| Compound | Case | Theory | Remark | Shortest bond from adsorbate N to surface Ga [Å] | Shortest bond from adsorbate N to surface O [Å] |
|---|---|---|---|---|---|
| atomic N adsorbed on hydroxylated β-Ga2O3(010), with 5.8 terminal OH and 5.8 bridging OH per nm² | coverage 0.73 per nm² | r2SCAN+rVV10 | at best metastable, as a reacted form is lower in r2SCAN+rVV10; a bond of the surface opens | 1.91 | 1.35 |